| compound | symmetry | case | method | remark | result |
|---|---|---|---|---|---|
| reaction Ir(Me-amd)(CO)2(g) + 1/2 H2O2(g) → Ir(s) + CH3NC(CH3)NCH2(g) + 2 CO(g) + H2O(g) | - | Me-amd: N,N'-dimethylacetamidinate | r2SCAN+rVV10//rev-vdW-DF2 | this method missed its lab check, putting depositions too far uphill | electronic reaction energy ΔE_r 0.91 eV; Gibbs reaction energy at 200 °C, all gases at 1 bar each -0.98 eV; Gibbs reaction energy at 300 °C, all gases at 1 bar each -1.32 eV; Gibbs reaction energy at 400 °C, all gases at 1 bar each -1.67 eV |
| amorphous Ni2Al3 | - | melt-quenched | LDA on PBEsol geometries | a learned potential made the glass | N(E_F) 0.33 states/(eV atom); energy above the P-3m1 crystal 0.200 eV/atom |
| substrate-free ZrO₂ film 6 cation layers thick, cut parallel to the (001) plane of the monoclinic P21/c crystal | - | bare slab, in-plane cell relaxed, areas from the unrelaxed cell | HSE06 on r2SCAN+rVV10 geometries | not checked against measurements; the film left that phase as it relaxed, and what it became depends on the search | surface excess energy per unit area relative to the parent crystal, averaged over both sides 0.979 J m-2; energy with respect to the bulk monoclinic (P21/c) phase 273.3 meV per cation; unsigned vacuum potential jump ΔV_vac between opposite faces 0.00 eV |
| isolated neutral S–Pd atom pair | - | pair energy minus the sum of the isolated-atom energies, lowest state found | scalar-relativistic PBE0 | not checked against measurements | V(r = 1.2 Å) 37.32 eV; V(r = 1.3 Å) 22.23 eV; V(r = 1.4 Å) 12.63 eV; V(r = 1.5 Å) 6.449 eV; V(r = 1.6 Å) 2.494 eV; V(r = 1.8 Å) -1.456 eV |
| F-43m InAs host with selenium incorporated at 3.7% of the arsenic lattice positions (6.6×10²⁰ cm⁻³) | - | regular array of uncharged dopant atoms, r2SCAN+rVV10-optimized cell of the undoped host, spin-orbit effects omitted | TASK on r2SCAN geometries | not checked against measurements | doped-to-undoped band velocity ratio at the Fermi surface, corrected for supercell band folding 0.98; spectral weight of the unfolded band at the Fermi surface 94 %; relative Se weight in the band's Fermi-surface states 2.7 %; wavefunction weight of the undoped band on the replaced atom at k_F 1.6 % |
| Si | - | Ga–B defect pair (Ga_Si–B_Si), charge 0, C3v symmetry, atom: the defect's B, with 3 Si and 1 Ga as neighbours | r2SCAN meta-GGA | the structure may be metastable in r2SCAN; the ground state's spin is unsure; the structure changed as it relaxed; a nearby empty level may soften the modes too much | on-site force constant along the stiffest axis (all other atoms fixed) 14.6 eV/Å²; middle eigenvalue of the on-site force-constant matrix with all other atoms held fixed 13.3 eV/Å²; on-site force constant along the softest direction (all other atoms fixed) 5.62 eV/Å² |
| InGaZnO₄ in the amorphous phase | - | O atom (bonded to 2 In, 1 Ga and 1 Zn; 3.12 Å from the defect) at interstitial H (charge -1; as H on metal; nearest metals In at 1.7 Å, Ga at 2.4 Å, In at 2.6 Å, In at 3.1 Å and In at 3.2 Å) | r2SCAN meta-GGA | not checked against measurements; a learned potential made the glass; usually not the lowest form at this charge; without the cell's charged background, about 0.2 eV higher per unit of positive charge; with the core hole its sign may differ | initial-state chemical shift of the O 1s binding energy from its mean in the defect-free film 0.41 eV; O 1s binding energy shift in the initial-state approximation, relative to the same atom without the defect -0.14 eV |
| monoclinic (P21/c) HfO2 with Y on 6.25% of the cation sites, Sc on 6.25% of the cation sites and compensating vacancies on 3.12% of the O sites | - | stress-free, one quasi-random Hf28Y2Sc2O62 cell | HSE06 on r2SCAN+rVV10 geometries | not checked against measurements | theoretical band-gap energy (counting any defect levels) 5.44 eV |
| amorphous In-Ga-Zn oxide (In:Ga:Zn = 2:2:1) | - | O atom (bonded to 2 In and 1 Ga; 3.40 Å from the defect) at interstitial H (charge -1; as H on metal; nearest metals In at 1.8 Å, In at 2.1 Å, Ga at 3.3 Å, Zn at 3.4 Å and In at 3.6 Å) | r2SCAN meta-GGA | such values missed their lab check; a learned potential made the glass; usually not the lowest form at this charge | ¹⁷O quadrupolar coupling constant C_Q 5.62 MHz; asymmetry η_Q of the quadrupole coupling tensor 0.86 |
| transition state of the gas-phase ligand metathesis of MoO₂I₂ with Zn(C₂H₅)₂ yielding MoO₂(C₂H₅)I and Zn(C₂H₅)I | - | on the singlet potential energy surface | ωB97X-D3(BJ) | - | imaginary frequency ν‡ (absolute value) 101 cm^-1; total Hirshfeld charge of the reactant 1 fragment 0.03 e |
| Ni3 Si1 | Pm3̄m | B trapped at a vacancy of Si, B coordinated by 12 Ni, vacancy formation energy included, referenced to α-rhombohedral B and elemental Si | r2SCAN+rVV10 on rescaled r2SCAN geometries | not checked against measurements | solution energy E_sol excluding zero-point energy 2.48 eV |
| amorphous Si₃N₄ with surface densities of 4.3 NH₂ and 4.3 NH per nm² | - | inhibitor layer of 1-octanethiol (bound by OctSH + NH2* → C8H17S* + NH3), 0.9 molecules per nm² in a 1.16 nm² surface cell | r2SCAN+rVV10 | one patch of a glass that a learned potential made; the slab has a lower form; this layer may not form | mean S-Si bond length to the surface 2.18 angstrom; mean Q_Bader of a molecule's largest adsorbed fragment -0.74 e; change in the cell's dipole moment from the uninhibited surface (positive if its positive end points outward) -0.19 e Å |
| CH₃CH₂C(ads) → CH₃CHC(ads) + H(ads) on hexagonal MoSi₂(101̄1) (Si termination) | - | - | harmonic transition-state theory on rev-vdW-DF2 | this method missed its lab check on barriers | log10 of the forward rate coefficient in s⁻¹ at 200 °C 10.2; log10 of the forward rate coefficient in s⁻¹ at 300 °C 10.6; log10 of the forward rate coefficient in s⁻¹ at 400 °C 10.9; log10 of the site-normalized backward rate constant in s⁻¹ at unit coverages, 300 °C 8.5 |
| alpha-quartz SiO2 | P3221 | B on Si's site, charge 0, spin 1/2, about C1 symmetry, nucleus: O with 1 Si at 1.66 Å, with the most spin | r2SCAN on HSE06 geometries | - | ¹⁷O C_Q -15.3 MHz; local spin population from Voronoi analysis 0.899 electrons |
| amorphous Al₂O₃ surface bearing 7.2 OH groups per nm² | - | Mo(CO)6 adsorbed on a full inhibitor layer of ethanol (bound by EtOH + OH* → C2H5O* + H2O; 5.4 per nm²), in-plane cell area 1.11 nm² | transition-state theory on optB88-vdW//r2SCAN+rVV10 | not checked against measurements; one patch of a glass that a learned potential made; the slab has a lower form; with estimated vibrations | Arrhenius E_a for molecular desorption at 250 °C 0.65 eV; 150 °C rate constant for desorption as the intact molecule, as log10(k/s⁻¹) 8.6; 250 °C rate constant for desorption as the intact molecule, as log10(k/s⁻¹) 10.1; 350 °C rate constant for desorption as the intact molecule, as log10(k/s⁻¹) 11.1 |
| Lu3 Pt4 | R3̄ | cell and coordinates from the r²SCAN meta-GGA | HSE06 + Boltzmann transport with a constant mean free path | the same calculation in r2SCAN missed its lab check; the mean Hall coefficient's sign depends on the scattering that is assumed | 295 K ordinary Hall coeff. (low field, B along a, − for electrons, + for holes) 3.66 ×10⁻¹⁰ m³/C; 295 K low-field ordinary Hall coefficient (B along c, electrons negative, holes positive) 0.906 ×10⁻¹⁰ m³/C; orientation-averaged normal Hall coefficient at 295 K (low field, negative for n-type conduction) 2.74 ×10⁻¹⁰ m³/C |
| reaction AlCpCl2* → AlCpCl* + Cl* on Al-terminated θ-CuAl2(001) | - | - | RPBE//rev-vdW-DF2 | this method puts whole depositions too far uphill | energy of reaction with all species adsorbed separately -0.01 eV |
| 4H-SiC | - | Ga-for-Si substitution, 4H structure, charge state -1, at the silicon site coordinated by 4 carbon atoms at 1.89 to 1.90 Å | r2SCAN meta-GGA | such values missed their lab check; the frozen core may make Si's shifts 10 to 20% too large | Si 2p binding-energy shift from the defect-free crystal in the initial-state approximation (average of 11 atoms 3.1 Å from the defect center) -0.50 eV |
| Al_Ga + H near the interface of amorphous SiO₂ on amorphous InGaZnO₄ | - | 0.3 Å from interface 1 on the amorphous InGaZnO₄ side | r2SCAN meta-GGA | one site in one model; not checked against measurements | energy to release H to an interstitial site 6.0 Å into amorphous InGaZnO₄, Fermi level at the VBM of amorphous InGaZnO₄ 0.09 eV; H binding energy relative to interstitial H 6.0 Å into a-InGaZnO₄, positive if bound, E_F at midgap of a-InGaZnO₄ 0.09 eV; energy to release H to an interstitial site 6.0 Å into amorphous InGaZnO₄, Fermi level at the CBM of amorphous InGaZnO₄ 0.09 eV |
| aniline inhibitor adsorbed on uncovered Ru(0001) | - | adsorbed without dissociation, 0.99/nm² | r2SCAN+rVV10 | - | min. d(N–Ru), adsorbate N to surface Ru 2.21 angstrom; min. d(C–Ru), adsorbate C to surface Ru 2.15 angstrom; largest C-C bond length change, adsorbed minus free molecule 0.059 angstrom; largest Δr(C–N) upon adsorption 0.024 angstrom |
| pseudomorphic Mo/TaC(100) with a clean substrate surface | - | - | r2SCAN+rVV10 | this method missed its lab check on wetting | formation energy per atom of monolayer 1 relative to the unstrained bulk metal (negative = wetting) 1.45 eV; layer-resolved formation energy per atom, ML 2, relative to unstrained bulk metal -0.47 eV; layer-resolved formation energy per atom, ML 3, relative to unstrained bulk metal 0.24 eV; excess surface energy of the monolayer-covered substrate over the bare substrate, bulk-metal reference 2.35 J m-2; mean adatom binding energy in the first ML, gas-phase atom reference (positive = bound) 4.54 eV |
| gaseous Ru(PMe3) | - | name: (trimethylphosphine)ruthenium | ωB97M-V without VV10//ωB97X-D3(BJ) | - | molecular dipole moment 0.97 D |
| the gas-phase dissociation Ga(OMe)2⁻ → Ga(OMe) + OCH3⁻ | - | - | ωB97M-V//ωB97X-D3(BJ) | not checked against measurements | E_diss at 0 K 2.18 eV |
| In-Zn-O in the amorphous phase (In:Zn at. ratio 1:5) | - | O atom (bonded to 4 Zn; 3.91 Å from the defect) at an O vacancy holding one H (charge -1; as H on metal; the missing O was bonded to 1 In and 3 Zn; nearest metals Zn at 1.8 Å, Zn at 2.2 Å, In at 2.3 Å, Zn at 2.5 Å and Zn at 3.1 Å) | r2SCAN meta-GGA | not checked against measurements; a learned potential made the glass; it may ionize in a larger cell; metals trap two of the electrons, and in HSE06 such forms are almost never as stable as charge +1; without the cell's charged background, about 0.2 eV higher per unit of positive charge; with the core hole its sign may differ | initial-state chemical shift of the O 1s binding energy from its mean in the defect-free film -0.62 eV; O 1s binding energy shift in the initial-state approximation, relative to the same atom without the defect -0.06 eV |